Compound & Space group & System & Method & Remark & log10 of the equilibrium concentration of dissolved S in atoms per host atom at 100 °C & log10 of the equilibrium concentration of dissolved S in atoms per host atom at 400 °C & log10 of the equilibrium concentration of dissolved S in atoms per host atom at 800 °C \\
\hline
TaN (tantalum nitride) & No. 187 & sulfur interstitial, S on the N site with the host atom pushed off it, p(S$_2$) = 1 bar, assuming no compound formation & r2SCAN & not checked against measurements; the small cell strains the interstitial, raising its energy & -88.6 & -51.4 & -34.0 \\
intermetallic AuAl$_2$ & No. 225 & sulfur interstitial, S on the Au site with the host atom pushed off it, p(S$_2$) = 1 bar, assuming no compound formation & PBEsol on rescaled r²SCAN geometries & not checked against measurements; the lowest interstitial has a host atom off its site, which may take a high barrier to reach; in the undisturbed crystal it would dissolve less, bind to vacancies more strongly and perhaps move faster & -16.2 & -10.8 & -8.2 \\
IrSi & Pnma & interstitial S, under 1 bar each of H2S and H2, if no compound forms & r²SCAN+rVV10 on rescaled r²SCAN geometries & not checked against measurements & -43.5 & -25.6 & -17.2 \\